cyclopentadienyl transfer from adsorbed Al(CH3CH(CH2)CH3)(Cp) to the Al/Ru-terminated RuAl(110) surface to leave adsorbed Al(CH3CH(CH2)CH3) was studied in harmonic transition-state theory on RPBE//rev-vdW-DF2 (remark: an adsorbate's ring lies on the surface, and has nearly left its metal), where its log10 k_fwd (s⁻¹) at 200 °C equals 12.3, its log10 k_fwd (s⁻¹) at 300 °C equals 12.5 and its log10 k_fwd (s⁻¹) at 400 °C equals 12.6.

SiH2I2* → SiH2I* + I* on Cl-precovered Ni/Si-terminated NiSi(111) (6.9 Cl/nm²) (slab cell with a surface area of 1.16 nm²) was studied in harmonic transition-state theory on optB88-vdW//rev-vdW-DF2 (remark: the same calculation in rev-vdW-DF2 missed its lab check on clean surfaces' barriers; it may split as it lands; the barrier may be too low, as DFT didn't follow the whole path), where its log10 k_fwd (s⁻¹) at 200 °C equals -2.2, its log10 k_fwd (s⁻¹) at 300 °C equals 0.4 and its log10 k_fwd (s⁻¹) at 400 °C equals 2.2.

O3* dissociation to O2* and O* on Rh(211) with 1.7 preadsorbed methylcyclopentadienyl groups per nm² (slab cell with a surface area of 1.78 nm²) was studied in harmonic transition-state theory on r2SCAN+rVV10//rev-vdW-DF2 (remark: the same calculation in rev-vdW-DF2 missed its lab check on clean surfaces' barriers; an adsorbed state may be short-lived; it may split as it lands; the layer has a lower arrangement that the search missed; no saddle was found on the path; the slab's lower magnetic state isn't used), where its log10 k_fwd (s⁻¹) at 200 °C equals 12.5, its log10 k_fwd (s⁻¹) at 300 °C equals 12.6 and its log10 k_fwd (s⁻¹) at 400 °C equals 12.8.

the bond-breaking step CH3CH(CH3)OH* → CH3CH(CH2)OH* + hydrogen adatom on molybdenum (110) with a preadsorbed PF3 density of 3.6 nm⁻² (slab cell with a surface area of 1.12 nm²) was studied in harmonic transition-state theory on r2SCAN+rVV10//rev-vdW-DF2 (remark: the same calculation in rev-vdW-DF2 missed its lab check on clean surfaces' barriers; may be too fast, as any rise to the separated fragments isn't counted), where its log10 k_fwd (s⁻¹) at 200 °C equals 7.9, its log10 k_fwd (s⁻¹) at 300 °C equals 8.6 and its log10 k_fwd (s⁻¹) at 400 °C equals 9.2.

the reaction Ru(PhEt)(chd)* → Ru(chd)* + PhEt* on Ru(0001) precovered with 7.5 CO per nm² (1.59 nm² cell, PhEt: ethylbenzene, chd: 1,3-cyclohexadiene) was studied in harmonic transition-state theory on r2SCAN+rVV10//rev-vdW-DF2 (remark: the same calculation in rev-vdW-DF2 missed its lab check on clean surfaces' barriers; DFT didn't follow the whole path; the saddle is mainly another motion than the bond's breaking; may be too fast, as any rise to the separated fragments isn't counted), where its log10 k_fwd (s⁻¹) at 200 °C equals 0.9, its log10 k_fwd (s⁻¹) at 300 °C equals 2.9 and its log10 k_fwd (s⁻¹) at 400 °C equals 4.3.

NH3* → NH2* + H*, Al/Cu-terminated η2-CuAl(001), axes b < c < a was studied in harmonic transition-state theory on optB88-vdW//rev-vdW-DF2 (remark: the same calculation in rev-vdW-DF2 missed its lab check on barriers), where its log10 k_fwd (s⁻¹) at 200 °C equals 5.4, its log10 k_fwd (s⁻¹) at 300 °C equals 6.7, its log10 k_fwd (s⁻¹) at 400 °C equals 7.6, its log10 of the reverse rate constant in s⁻¹ at 300 °C, per site at unit coverages equals 1.8 and its log10 of the fraction of gas-phase collisions with the surface that lead to reaction at 300 °C equals -0.2.

Within harmonic transition-state theory on rev-vdW-DF2, the reaction Al(CH2CHCH2)(N(CH3)2)2* → Al(N(CH3)2)2* + CH2CHCH2* on Al-terminated Ni2Al3(10-11) (remark: this method missed its lab check on barriers; the barrier may be too low, as DFT didn't follow the whole path; the barrier may be far too high, as the path may not begin at the reactant's lowest pose) is found to have a log10 k_fwd (s⁻¹) at 200 °C of 6.8, a log10 k_fwd (s⁻¹) at 300 °C of 8.0, a log10 k_fwd (s⁻¹) at 400 °C of 8.9, a log10 of the reverse rate constant in s⁻¹ at 300 °C, per site at unit coverages of 4.1 and a log10 of the fraction of gas-phase collisions with the surface that lead to reaction at 300 °C of 0.0.

Within harmonic transition-state theory on optB88-vdW//rev-vdW-DF2, the surface reaction Co(CH2CHCH2)(CO)3(ads) → Co(CH2CHCH)(CO)3(ads) + H(ads) on Co/Si-terminated CoSi(100) initially covered with CO at 3.8 per nm² (slab cell with a surface area of 1.56 nm²) (remark: the same calculation in rev-vdW-DF2 missed its lab check on clean surfaces' barriers) is found to have a log10 k_fwd (s⁻¹) at 200 °C of 0.9, a log10 k_fwd (s⁻¹) at 300 °C of 3.0, a log10 k_fwd (s⁻¹) at 400 °C of 4.5, a log10 of the reverse rate constant in s⁻¹ at 300 °C, per site at unit coverages of -0.3 and a log10 of the reactive uptake coefficient at 300 °C, excluding site blocking by the layer of 0.0.